Calculated properties

Na3TeH in #221, As_Te center, 1/8 substitution; r²SCAN; net spin moment of the cell 1 μB